Simulation summary

Task: estimate the hybrid DFT (HSE06) result for Bi on Al's site in GaAl3P4 (space group P-43m) (an ordered alloy).
Answer: emission width at 300 K (hole capture at charge 0) 0.24 eV

Q: What does hybrid DFT (HSE06) give for the manganese interstitial (Mnᵢ) in zinc-blende ZnS (remark: a lower state may be missing; this method missed its lab check on levels)?
A: The emission width at 300 K (hole capture at charge +1) is 0.56 eV.

Task: estimate the DD-RSH-CAM result for B on P's site in InAlP2 (space group P-4m2).
Answer: emission width at 300 K (electron capture at charge -1) 0.31 eV

Q: What does hybrid DFT (HSE06) give for niobium on the cadmium site (Nb_Cd) in wurtzite cadmium(II) selenide?
A: The emission width at 300 K (electron capture at charge +2) is 0.30 eV.

Task: estimate the DD-RSH-CAM result for cobalt on the yttrium site (Co_Y) in rhombohedral yttrium oxide fluoride (space group R3̄m, #166) (remark: this method missed its lab check on levels).
Answer: emission width at 300 K (electron capture at charge 0) 0.89 eV

Task: estimate the DD-RSH-CAM result for ruthenium on the germanium site (Ru_Ge) in ordered GeSe₀.₇₅S₀.₂₅ (space group P1̄, #2) (an ordered alloy, on the 2i site with 1 S + 2 Se neighbours at a mean 2.53 Å) (remark: a charge may not be stable).
Answer: emission width at 300 K (hole capture at charge -1) 0.34 eV

Q: What does hybrid DFT (HSE06) give for Rh on Dy's site in C-type Dy2O3 (on the 8a site with 6 O neighbours at a mean 2.28 Å)?
A: The emission width at 300 K (electron capture at charge +1) is 0.60 eV.

Q: What does hybrid DFT (HSE06) give for Sc on Ba's site in rhombohedral BaTiO3 (space group R3m) (remark: this method missed its lab check on levels)?
A: The emission width at 300 K (hole capture at charge 0) is 0.68 eV.

Task: estimate the DD-RSH-CAM result for strontium on the lithium site (Sr_Li) in ferroelectric lithium metaniobate (space group R3c, #161) (remark: this method missed its lab check on levels).
Answer: emission width at 300 K (hole capture at charge 0) 0.72 eV

Task: estimate the hybrid DFT (HSE06) result for chromium on the carbon site (Cr_C) in silicon carbodiimide nitride (space group Aea2, #41) (remark: this method missed its lab check on levels).
Answer: emission width at 300 K (hole capture at charge -1) 0.73 eV

Q: What does hybrid DFT (HSE06) give for antimony on the gallium site (Sb_Ga) in ordered Ga₀.₈₇₅Al₀.₁₂₅As (space group F4̄3m, #216) (an ordered alloy, on the 4a site with 4 As neighbours at a mean 2.46 Å)?
A: The emission width at 300 K (hole capture at charge +1) is 0.25 eV.

Task: estimate the hybrid DFT (HSE06) result for Fe on Ta's site in B-Ta2O5 (space group C2/c) (remark: this method missed its lab check on levels).
Answer: emission width at 300 K (electron capture at charge -1) 0.77 eV

Task: estimate the hybrid DFT (HSE06) result for sodium on the aluminum site (Na_Al) in ordered In₀.₂₅Al₀.₇₅P (space group P4̄3m, #215) (an ordered alloy).
Answer: emission width at 300 K (electron capture at charge -1) 0.32 eV